DFT results

At the r²SCAN on r²SCAN+rVV10 geometries level, a surface O atom (bonded to Si, and to Al of the adsorbate; 0.3 Å below the adsorbate-free surface's top heavy atom) beside the adsorbed product of the step O-AlMe(OiPr)* + H2O → O-Al(OH)(OiPr)* + CH4 (earlier: AlMe2(OiPr) monomer binds at O-H and loses Me as CH4) on α-cristobalite SiO₂(101) surface with 4.9 single silanol groups per nm² (0.61 nm⁻² coverage) (remark: the product may have lower forms) shows an initial-state Bader charge of O (no core hole) of -1.62 e and a net Bader charge of the core-ionized oxygen atom, core-hole charge included of -0.88 e.

At the r²SCAN on r²SCAN+rVV10 geometries level, a surface O atom (bonded to 2 H and Al; donating an H bond to O; 0.7 Å below the adsorbate-free surface's top heavy atom) beside reacted HF (split into F (on Al) and H (on O)) on a-Al₂O₃ (7.2 OH/nm²) (0.90 nm⁻² coverage) (remark: one small patch, and a learned potential made the glass; the surface is metastable, as it has a lower form; other products may be lower) shows an initial-state Bader charge of O (no core hole) of -1.44 e and a net Bader charge of the core-ionized oxygen atom, core-hole charge included of -0.90 e.

At the DFT (r2SCAN) level, N on O's site next to interstitial H in monoclinic HfO2 in P21/c (charge +2, on the O site with 3 Hf at 2.04 to 2.14 Å) shows a Bader effective charge of an individual O atom at a distance of 4.2 Å from the defect center of -1.34 e, a Bader effective charge of an individual O atom at a distance of 4.7 Å from the defect center of -1.33 e and a Bader effective charge of an individual O atom at a distance of 4.9 Å from the defect center of -1.33 e.